Simulation summary

Crystal & Symmetry & System & Functional & Remark & Isotropic hyperfine coupling constant of ¹⁸¹Ta [MHz] \\
\hline
orthorhombic hafnium oxide & Pca2$_1$ & Ta$_{Hf}$-Al$_{Hf}$ pair, charge +1, spin 1/2, about C1 symmetry, nucleus: Ta with 7 O at 1.93 to 2.26 Å, part of the defect, 4.19 Å from the atom with the most spin & HSE06 & transition-metal guests' couplings missed their lab check; the PAW potential made test molecules' isotropic parts too large; the electron may be partly the host's own; the isotropic part lacks core polarization; in a test radical the isotropic part was over 25% off the all-electron value & -0.11 \\
monoclinic zirconia & - & Ta$_{Zr}$-Si$_{Zr}$ pair, charge 0, spin 1/2, about C1 symmetry, nucleus: Ta with 7 O at 1.95 to 2.27 Å, part of the defect, 3.74 Å from the atom with the most spin & HSE06 & transition-metal guests' couplings missed their lab check; this charge is never the stable one; the PAW potential made test molecules' isotropic parts too large; the isotropic part lacks core polarization; in a test radical the isotropic part was over 25% off the all-electron value & -8.56 \\